DFT results

When the (110) L21 SnPd2Hf surface (9.2 Å slab) is calculated with HISS, the workfunction is 4.33 eV. When a (001) slab of gold bismuth arsenide AuBiAs (P213) (9.8 Å slab) is calculated with r²SCAN+rVV10, the workfunction is 4.34 eV. When a (10-10) slab of tantalum ruthenium nitride Ta2RuN3 (P-62m) (17.7 Å slab) is calculated with mBEEF, the workfunction is 4.74 eV. When a two-dimensional crystal of platinum nickel sulfide PtNiS4 (P2/m) (2 layers thick) is calculated with rev-vdW-DF2, the workfunction is 5.61 eV. When a (001) slab of Ta-Cr-Mn compound Ta6Cr5Mn (Immm) (19.4 Å slab) is calculated with r2SCAN, the workfunction is 4.78 eV. When the (100) WFr2OCl5 surface (I4mm) (14.3 Å slab) is calculated with PBEsol (remark: doubtful: the cell isn't fully relaxed), the workfunction is 4.32 eV. We ran PBEsol on a (11-20) slab of Mo-Co-Ni compound MoCoNi (P3m1) (5.2 Å slab) and found that its workfunction is 4.39 eV. We ran r²SCAN+rVV10 on a (110) slab of niobium germanide Nb8Ge (Fmmm) (8.3 Å slab) and found that its workfunction is 3.91 eV. When a two-dimensional crystal of nickel(II) selenide (R-3m) (layer number N = 1) is calculated with optB86b-vdW, the workfunction is 4.83 eV. When the (101) surface of YHfCu4 (P4/mmm) (9.3 Å film) is calculated with SG4, the workfunction is 4.15 eV. When a (100) slab of V-W-Ru compound V4WRu (Cmmm) (4.2 Å slab) is calculated with TM, the workfunction is 4.68 eV. We ran HSE12 on a (001) slab of Y-Fe-Ga compound Y3Fe4Ga4 (I-43m) (7.3 Å slab) (remark: doubtful) and found that its workfunction is 4.47 eV. We ran optB88-vdW on the (001) Ti4C2O surface (C2/m) (13.9 Å slab) and found that its workfunction is 4.23 eV. When a (11-20) slab of Mg-La-Zn compound Mg3La2Zn3 (R3m) (12.5 Å slab) is calculated with PBEsol, the workfunction is 3.52 eV. When a (111) slab of potassium hexachlorotechnetate(IV) (roughly 11 Å in thickness, outermost K sites occupied by Ag) is calculated with HSE06, the workfunction is 6.62 eV. We ran r2SCAN on a (11-20) slab of Ba-La-Pt compound BaLa2Pt (R-3m) (10.6 Å slab) and found that its workfunction is 2.64 eV. We ran PBEsol on a (001) slab of zirconium cobalt germanide ZrCo4Ge6 (I-42m) (8.5 Å slab) and found that its workfunction is 4.95 eV. When a (010) slab of lanthanum palladium germanide La2PdGe2 (C2/m) (4.4 Å slab) is calculated with r2SCAN, the workfunction is 2.50 eV. We ran PBEsol on the (100) surface of Ti3MoGa2 (Cmmm) (4.3 Å film) and found that its workfunction is 3.92 eV. We ran HSE06 on the (110) surface of RuSn4 (Ccce) (8.2 Å film) and found that its workfunction is 4.44 eV. When the (110) surface of BaB6 (Pm-3m) (15.0 Å film) is calculated with r2SCAN, the workfunction is 4.58 eV. As measured, BaB6 (Pm-3m) has a work function of 3.45 eV (thermionic emission). When a (001) slab of Sc-Ir-Al compound ScIrAl2 (film thickness ~14 Å, plane indexed on the ordered lattice, Tl replacing the outermost Al atoms) is calculated with PBEsol, the workfunction is 4.00 eV. We ran GAM on the (010) surface of Au4Cu5Zn (C2/m) (7.7 Å film) and found that its workfunction is 4.45 eV. We ran PBEsol on the (001) tetragonal caesium superoxide surface (10.7 Å slab) and found that its workfunction is 4.16 eV. We ran optB86b-vdW on a (101) slab of Ti-Bi compound TiBi2 (I4/mcm) (6.7 Å slab) and found that its workfunction is 4.32 eV. We ran r2SCAN on a (11-20) slab of calcium titanium antimonide CaTiSb2 (R3m) (8.1 Å slab) and found that its workfunction is 3.85 eV. We ran vdW-DF2 on a (100) slab of zirconium palladium arsenide ZrPd7As2 (I4/mmm) (4.0 Å slab) and found that its workfunction is 4.97 eV. When a (100) slab of Y-Ir-Zn compound YIrZn (Cmcm) (4.1 Å slab) is calculated with r2SCAN (remark: doubtful), the workfunction is 3.25 eV. We ran r²SCAN+rVV10 on the (11-20) ZrHfCS surface (R3m) (5.0 Å slab) and found that its workfunction is 3.53 eV. When a (001) slab of uranium molybdenum carbide UMoC2 (Pnma) (16.5 Å slab) is calculated with r²SCAN+SOC, the workfunction is 4.81 eV. We ran vdW-DF3-opt2 on a (100) slab of yttrium copper oxide Y2Cu2O5 (C2/m) (11.5 Å slab) and found that its workfunction is 5.12 eV. We ran HSE06 on the (101) surface of Nb2Co2In (P4/mbm) (4.2 Å film) and found that its workfunction is 3.56 eV.